Computed values

Within r²SCAN, Cd1 O2 Sr1 (Pnma) is found to have an atomic volume of 15 Å³ per atom. The Cl interstitial (Clᵢ) in Ga3 Sc2 Zn3 (Pmmm) was studied in r²SCAN (remark: with one Zn atom pushed out of its site), where its relaxation volume Ω_rel of an interstitial chlorine atom equals 20.8 Å3. Within PBEsol, Ta14 Ti1 W1 (Cmmm) is found to have an atomic volume of 17 Å³ per atom. Within HSE06, Cu2 Ge1 S2 Te2 Zn1 (P1) is found to have a calculated lowest direct bandgap of 1.21 eV and a calculated E_gap with SO coupling of 1.08 eV.